According to HSE06, a Si dangling bond with three O back-bonds plus an added S atom near the interface between SiO2 and Si(110) (distance from interface 2 into the amorphous SiO2: 4.3 Å) (remark: one site in one model; shallow levels aren't counted; a lower structure may be missing) has an equilibrium charge state at EF = E_VBM of Si of 0.00 e and a stable charge state at the Si CBM of -1 e.
At the HSE06 (partly with r²SCAN force constants) + T-matrix and Boltzmann transport level, C-site Cu in zinc blende silicon carbide (neutral charge state, spin moment 3 μB, defect density 1×10²⁰ cm⁻³) (remark: the same calculation in r2SCAN missed its lab check; leaves out scattering by the defect's spin or reorientation; may not be converged in the phonon mesh; from a small supercell, whose images affect the defect strongly) shows a κL (300 K, boundary MFP 20 nm) of 29.5 W/m·K, a κL (300 K, boundary MFP 100 nm) of 63.4 W/m·K and a κL (300 K, boundary MFP 1000 nm) of 103 W/m·K.